DFT results

r2SCAN gives a (11$\bar{2}$6)-oriented surface of intermetallic CoGa$_4$ (R$\bar{3}$m) (ISPIN = 1) a workfunction of 4.44 eV.
PBEsol gives the (011) surface of Co10Ni2BP11 (Pm) (no spin) a surface energy γ of 1.30 J m-2.
r2SCAN+rVV10 predicts that αII-oxovanadium(V) phosphate has a crystal density of 3.51 g/cm^3, a signed distance to the hull of all other phases (positive above) of -80 meV/atom and a cohesive energy of the solid of 5.72 eV atom⁻¹.
r2SCAN gives a dilute Cu solute in ScZr$_2$N$_3$ (scandium zirconium nitride) (P6$_3$mc) a Cu solution enthalpy of 1.62 eV, a dissolution energy of copper at saturation of 1.62 eV, a Cu-induced volume change per dopant atom of -2.0 Å^3 and an excess of the dissolution enthalpy at saturation over its element-referenced value of 0.00 eV.